Simulation summary

NbN (Fm-3m), in shear on (111) along [11-2], other stresses relaxed / DFT (r2SCAN) (remark: in r2SCAN the structure is unstable, or nearly so, even before it's strained) / shortest Nb–N bond length at peak stress among bonds present in the unstrained crystal 2.16 Å / maximum Nb–N bond length at peak stress (bonds as defined in the unstrained crystal) 2.24 Å
one Nb atom on free-standing monolayer h-BN with a V_B + 3 O complex (single B vacancy, 3 rim atoms replaced by O), at the transition state for passing through / r2SCAN+rVV10 / closest Nb–N distance 2.35 Å / E_def of the sheet 7.61 eV